| crystal | symmetry | functional | result |
|---|---|---|---|
| Ca3Y2Sb3O14 | C2/m | r2SCAN | number of 4d electrons per yttrium atom in filled states 1.1; occupied Y 4d band centre relative to E$_{F}$ -2.08 eV; number of 5s electrons per antimony atom in filled states 0.7; occupied Sb 5s band centre relative to E$_{F}$ -7.80 eV; number of 5p electrons per antimony atom in filled states 1.1; occupied Sb 5p band centre relative to E$_{F}$ -4.43 eV |
| Y$_{2}$IrSi (yttrium iridium silicide) | Amm2 | r2SCAN | number of 4d electrons per yttrium atom in filled states 2.0; occupied Y 4d band centre relative to E$_{F}$ -2.24 eV; number of 5d electrons per iridium atom in filled states 8.1; occupied Ir 5d band centre relative to E$_{F}$ -2.84 eV; number of 3p electrons per silicon atom in filled states 3.1; occupied Si 3p band centre relative to E$_{F}$ -2.85 eV |
| Rh-In-Ga compound RhInGa$_{2}$ | Cmcm | r2SCAN | number of 4s electrons per gallium atom in filled states 1.1; occupied Ga 4s band centre relative to E$_{F}$ -6.45 eV; number of 4p electrons per gallium atom in filled states 2.0; occupied Ga 4p band centre relative to E$_{F}$ -3.85 eV |
| Y-Sc-Ga compound YSc$_{2}$Ga$_{4}$ | Immm | r2SCAN | number of 4d electrons per yttrium atom in filled states 2.0; occupied Y 4d band centre relative to E$_{F}$ -2.07 eV; number of 3d electrons per scandium atom in filled states 1.7; occupied Sc 3d band centre relative to E$_{F}$ -1.40 eV; number of 4s electrons per gallium atom in filled states 1.0; occupied Ga 4s band centre relative to E$_{F}$ -6.75 eV |
| Tl$_{2}$PbUBr$_{8}$ (thallium lead uranium bromide) | P$\bar{1}$ | r2SCAN+U | number of 6s electrons per thallium atom in filled states 2.0; barycentre of the filled part of the Tl 6s band referenced to the valence band edge E$_{v}$ -3.40 eV; number of 6p electrons per thallium atom in filled states 0.8; number of 6s electrons per lead atom in filled states 2.0; barycentre of the filled part of the Pb 6s band referenced to the valence band edge E$_{v}$ -6.60 eV; number of 6p electrons per lead atom in filled states 1.3 |
| Sr-Ni-Rh compound Sr$_{3}$Ni$_{2}$Rh$_{7}$ | R$\bar{3}$m | r2SCAN | number of 3d electrons per nickel atom in filled states 8.8; occupied Ni 3d band centre relative to E$_{F}$ -1.89 eV; number of 4d electrons per rhodium atom in filled states 8.5; occupied Rh 4d band centre relative to E$_{F}$ -2.16 eV |
| AcAgOSe | P4/nmm | r2SCAN | number of 2p electrons per oxygen atom in filled states 4.6; barycentre of the filled part of the O 2p band referenced to the valence band edge E$_{v}$ -2.68 eV; number of 4p electrons per selenium atom in filled states 4.7; barycentre of the filled part of the Se 4p band referenced to the valence band edge E$_{v}$ -2.35 eV |
| ScNiRhGe$_{3}$ (scandium nickel rhodium germanide) | I4/mmm | r2SCAN | number of 4s electrons per germanium atom in filled states 1.4; occupied Ge 4s band centre relative to E$_{F}$ -9.24 eV; number of 4p electrons per germanium atom in filled states 2.9; occupied Ge 4p band centre relative to E$_{F}$ -3.84 eV |
| cubic dipotassium hexabromoplatinate | - | r2SCAN+rVV10 | number of 3p electrons per potassium atom in filled states 6.0; barycentre of the filled part of the K 3p band referenced to the valence band edge E$_{v}$ -12.32 eV; number of 5d electrons per platinum atom in filled states 8.3; barycentre of the filled part of the Pt 5d band referenced to the valence band edge E$_{v}$ -3.42 eV; number of 4p electrons per bromine atom in filled states 5.4; barycentre of the filled part of the Br 4p band referenced to the valence band edge E$_{v}$ -1.68 eV |
| CoMn$_{5}$Se$_{12}$ (cobalt manganese selenide) | C2/m | r2SCAN+rVV10 | number of 3d electrons per cobalt atom in filled states 7.7; occupied Co 3d band centre relative to E$_{F}$ -1.65 eV; number of 3d electrons per manganese atom in filled states 5.3; occupied Mn 3d band centre relative to E$_{F}$ -3.57 eV; number of 4p electrons per selenium atom in filled states 4.5; occupied Se 4p band centre relative to E$_{F}$ -3.21 eV |
| rubidium carnallite (RbMgCl$_{3}$·6H$_{2}$O) | - | r2SCAN | number of 3p electrons per chlorine atom in filled states 5.7; barycentre of the filled part of the Cl 3p band referenced to the valence band edge E$_{v}$ -0.25 eV |
| Ba-Y-Zn compound BaYZn$_{4}$ | P6/mmm | r2SCAN | number of 5p electrons per barium atom in filled states 6.0; occupied Ba 5p band centre relative to E$_{F}$ -14.07 eV; number of 4d electrons per yttrium atom in filled states 3.0; occupied Y 4d band centre relative to E$_{F}$ -1.89 eV; number of 3d electrons per zinc atom in filled states 10; occupied Zn 3d band centre relative to E$_{F}$ -7.15 eV |
| Y5Ga2Ge | I4/mcm | r2SCAN | number of 4s electrons per germanium atom in filled states 1.4; occupied Ge 4s band centre relative to E$_{F}$ -8.46 eV; number of 4p electrons per germanium atom in filled states 3.3; occupied Ge 4p band centre relative to E$_{F}$ -2.26 eV |
| KSn$_{2}$As$_{3}$O$_{12}$ | R$\bar{3}$c | r2SCAN | number of 3p electrons per potassium atom in filled states 6.0; barycentre of the filled part of the K 3p band referenced to the valence band edge E$_{v}$ -10.64 eV; number of 5s electrons per tin atom in filled states 0.6; barycentre of the filled part of the Sn 5s band referenced to the valence band edge E$_{v}$ -7.50 eV; number of 5p electrons per tin atom in filled states 0.9; barycentre of the filled part of the Sn 5p band referenced to the valence band edge E$_{v}$ -4.86 eV |
| Ta$_{4}$InAlC$_{2}$ (tantalum indium aluminum carbide) | P$\bar{6}$m2 | r2SCAN | number of 5d electrons per tantalum atom in filled states 3.9; occupied Ta 5d band centre relative to E$_{F}$ -3.59 eV; number of 5s electrons per indium atom in filled states 1.0; occupied In 5s band centre relative to E$_{F}$ -6.50 eV; number of 5p electrons per indium atom in filled states 2.2; occupied In 5p band centre relative to E$_{F}$ -3.95 eV |
| Y2FeCoGe2C | Cm | r2SCAN | number of 4d electrons per yttrium atom in filled states 2.1; number of 3d electrons per iron atom in filled states 6.8; occupied Fe 3d band centre relative to E$_{F}$ -2.54 eV; number of 3d electrons per cobalt atom in filled states 7.8; occupied Co 3d band centre relative to E$_{F}$ -2.38 eV; number of 4s electrons per germanium atom in filled states 1.4 |